First-principles data

clean (100) surface of TiN, surface Ti atom (bonded to 5 N, and to C of the adsorbate; 0.1 Å above the adsorbate-free surface's top heavy atom) beside intact adsorbed HCHO, adsorbate coverage of 0.86 per nm² by r²SCAN+rVV10 → Ti-N bond length (min) 2.12 Å, longest Ti–N bond 2.19 Å, interatomic distance of the Ti-C bond (substrate to adsorbate) 2.24 Å